First-principles data

## AlGa$_4$InSb$_6$ [Pmm2]
DFT (r2SCAN) results
E$_{form}$: -0.2 eV atom⁻¹